compound & space group & case & theory & remark & result \\
\hline
CdIn4Sb4Se & R3m & - & r2SCAN + SOC & The undoped crystal's own electrons and holes change the coefficient by 10 μV/K or more up to 10¹⁸ per cm³ at 300 K, up to 10¹⁹ at 600 K and up to 10²⁰ at 900 K, and the second set's often at heavier doping and lower temperature too. Those values, of which some even have their sign reversed, hang on the gap, and on giving electrons and holes the same relaxation time. r2SCAN can close a real gap. HSE06 gives these bands a gap of 0.09 eV & intrinsic electrical conductivity divided by the relaxation time at room temperature 0.48 ×10¹⁸ per Ω m s; intrinsic electrical conductivity divided by the relaxation time at 600 K 1.1 ×10¹⁸ per Ω m s; intrinsic electrical conductivity divided by the relaxation time at 900 K 1.9 ×10¹⁸ per Ω m s \\
monoclinic Na2BeF4 & P21/c & - & HSE06 & - & high-frequency relative permittivity 1.72; refractive index 1.31; linear birefringence 0.003; below-bandgap Fresnel reflectance 0.018; electronic polarisability 3.92 Å³ per formula unit \\
triclinic CaB4O6F2 & P-1 & conduction-band electrons & r2SCAN + SOC & - & Seebeck coefficient at 600 K and a carrier concentration of 1e+18 cm⁻³ -531 uV/K; Seebeck coefficient at 600 K and a carrier concentration of 1e+19 cm⁻³ -335 uV/K; Seebeck coefficient at 600 K and a carrier concentration of 1e+20 cm⁻³ -153 uV/K; Seebeck coefficient at 600 K and a carrier concentration of 1e+21 cm⁻³ -42 uV/K \\
trigonal PtSeS & P3m1 & temp. 600 K & r2SCAN+rVV10 & - & phononic part of the thermal conductivity 26 W m⁻¹ K⁻¹; monoisotopic lattice thermal conductivity 26 W m⁻¹ K⁻¹; phonon thermal conductivity κph in grains of size 100 nm 15 W m⁻¹ K⁻¹; thermal diffusivity due to phonons 13 mm²/s; CV 2.04 MJ/(m³ K); heat-capacity-weighted phonon–phonon linewidth in per cent of frequency 0.83 \\
hexagonal YMgIn & P-62m & conduction-band electrons & r2SCAN + SOC & The undoped crystal's own electrons and holes change the coefficient by 10 μV/K or more up to 10²¹ per cm³ at 300 K, up to 10²¹ at 600 K and up to 10²¹ at 900 K, and the second set's often at heavier doping and lower temperature too. Those values hang on the overlap, and on giving electrons and holes the same relaxation time. r2SCAN can close a real gap. HSE06 gives these bands no gap & Seebeck coefficient at room temperature and a carrier concentration of 1e+18 cm⁻³ -14 uV/K; Seebeck coefficient at room temperature and a carrier concentration of 1e+19 cm⁻³ -14 uV/K; Seebeck coefficient at room temperature and a carrier concentration of 1e+20 cm⁻³ -14 uV/K; Seebeck coefficient at room temperature and a carrier concentration of 1e+21 cm⁻³ -18 uV/K \\
monoclinic CrZr2S4 & C2/m & - & PBEsol & - & intrinsic resistivity at 300 K 140.0 μΩ·cm \\
delafossite KCeS2 & - & - & r2SCAN+rVV10 and HSE06 & - & static dielectric constant 10.8 \\
orthorhombic ordered W0.5Mo0.5Te2 & Cmm2 & conduction-band electrons & r2SCAN + SOC & The undoped crystal's own electrons and holes change the coefficient by 10 μV/K or more up to 10¹⁹ per cm³ at 900 K, and the second set's often at heavier doping and lower temperature too. Those values hang on the gap, and on giving electrons and holes the same relaxation time. r2SCAN usually makes a gap too narrow. HSE06 gives these bands a gap of 1.07 eV & Seebeck coefficient at 900 K and a carrier concentration of 1e+18 cm⁻³ -303 uV/K; Seebeck coefficient at 900 K and a carrier concentration of 1e+19 cm⁻³ -530 uV/K; Seebeck coefficient at 900 K and a carrier concentration of 1e+20 cm⁻³ -354 uV/K; Seebeck coefficient at 900 K and a carrier concentration of 1e+21 cm⁻³ -168 uV/K \\
rhombohedral Pr4Si3S12 & R3c & - & r²SCAN & - & Pr phonon band center 101 cm⁻¹; Si phonon band center 393 cm⁻¹; S phonon band center 245 cm⁻¹ \\
tetragonal AgIn2AsS2 & I-4m2 & temp. 300 K & r2SCAN+rVV10 & - & upper cut-off frequency enclosing 50% of the integrated spectral thermal conductivity κ(ω) 46 cm⁻¹; upper cut-off frequency enclosing 90% of the integrated spectral thermal conductivity κ(ω) 113 cm⁻¹ \\
tetragonal inverse spinel Mg2SnO4 & - & - & r²SCAN & - & high-frequency relative permittivity 3.25; lattice contribution to the permittivity ε_latt 4.77; refractive index 1.80; linear birefringence 0.001; below-bandgap Fresnel reflectance 0.082; electronic polarisability 8.26 Å³ per formula unit \\
spinel MgIn2S4 & - & temp. 600 K & r²SCAN & - & median free path of the heat carriers 66 nm; median speed of heat-carrying phonons 2.9 km s⁻¹; median phonon lifetime (heat-carrying modes) 25 ps \\